Calculated properties

We ran AM05 on Zr₆CBi (R-3, #148) and found that its mean atomic volume is 20.7 Å³ per atom.
When the Mo-Rh compound Mo₃Rh (Pm-3n, #223) is calculated with DFT-PBEsol, the mean atomic volume is 15.0 Å³ per atom.
When ordered Sn₀.₁Ge₀.₁Si₀.₈ (Imm2, #44) (uniaxial [001] strain of +1%) is calculated with hybrid DFT (HSE06), the mean atomic volume is 21.7 Å³ per atom.
We ran DFT-PBEsol on ordered Sc₀.₇₅In₀.₂₅N (Pm-3m, #221) (biaxial ε∥ = +2%, (001) plane) and found that its mean atomic volume is 11.9 Å³ per atom.
When Ca2CoRh3 (R-3m) is calculated with DFT-PBEsol, the mean atomic volume is 16.7 Å³ per atom.
We ran PET-MAD-S 1.6+D3(BJ) (machine-learned potential) on N (P21) (at 1 GPa) (remark: doubtful) and found that its mean atomic volume is 18.0 Å³ per atom.
When the barium strontium rhodium hydride BaSrRhH₅ (Imm2, #44) (uniaxial [100] strain of -1.2%) is calculated with hybrid DFT (HSE06), the mean atomic volume is 14.9 Å³ per atom.
When the Ni-Al compound NiAl₄ (I4/m, #87) (biaxial ε∥ = +1.2%, (001) plane) is calculated with hybrid DFT (HSE06), the mean atomic volume is 14.6 Å³ per atom.